First-principles data

- CuInSe3Sr (P21/m): HSE06 mean atomic volume 24.6 Å3/atom